formula & space group & case & theory & remark & result & experiment \\
\hline
As₃Te₄(0001) slab & R3̄m, rhombohedral & - & RPBE & - & energy of adsorption of CO (GGA-RPBE) -0.01 eV & - \\
LuBa₂O₄ & I4/mmm, tetragonal & - & r²SCAN & - & net magnetic moment μ 0.14 Bohr magnetons per atom & - \\
Ge3Si13 & P1 & - & r²SCAN & - & ρ 2.94 g cm⁻³; energy above the convex hull of competing phases 5 meV/atom; cohesive energy 4.52 eV/atom & - \\
Al₃Ir₄Si & I4/mmm, tetragonal & - & r²SCAN & - & ρ 13.63 g cm⁻³; energy above the convex hull of competing phases 94 meV/atom; cohesive energy 6.35 eV/atom; density of states at the Fermi level 0.21 per eV per atom & - \\
BiScSe3 & P21/m & - & DD-r2SCANH with spin-orbit coupling & - & Eg^dir − Eg (DD-r2SCANH) 0.34 eV & - \\
MgPdAl & Imma & - & r²SCAN & - & V/N 16.5 A^3/atom & - \\
olivine lithium cobalt arsenate & - & - & r2SCAN+U & - & B0 93 GPa & - \\
Ca2ZrTiGe2O10 & P-1 & start: r²SCAN & GW (G0W0 from r2SCAN) & - & calculated band gap Eg 5.64 eV & - \\
LiLa4AuO8 & Cmmm & - & r²SCAN & - & formation energy from the elements -2.98 eV/atom & - \\
Ti₂Eu₃O₅(001) slab & Immm, orthorhombic & - & r²SCAN & on (001), C next to Eu, O to Eu and Ti & r2SCAN E_act for CO₂_ads dissociation 0.06 eV; DFT-r2SCAN energy of side-by-side CO₂ dissociation products -1.99 eV; energy of the CO₂ dissociation transition state with the r2SCAN functional -1.52 eV & - \\
IrLaO₄(100) slab & P2₁/c, monoclinic & slab: large & r²SCAN & - & CH₃ adsorption energy (r2SCAN) -0.40 eV & - \\
Ta₄C₃(101̄1) slab & R3m, rhombohedral & - & r²SCAN & - & surface energy 2.69 J m-2 & - \\
ZB gallium(III) arsenide & - & - & an optimally tuned hybrid with spin-orbit coupling & - & calculated band gap Eg 1.23 eV & band gap 1.43 eV (sphalerite, at Γ) \\
GaSi₃C₃N & Pm, monoclinic & - & r²SCAN & - & formation energy from the elements -0.40 eV/atom & - \\
InHf₃C & Pm3̄m, cubic & - & r²SCAN & - & B0 152 GPa & - \\
VBi₃O₇ & P1̄, triclinic & ion: Cu, by: interstitial, directions: 1 & a search for hops corrected in HSE06 (with a learned potential, which alone relaxed some or all structures) & - & HSE06 migration barrier of interstitial Cu along the lowest-energy path 0.508 eV & - \\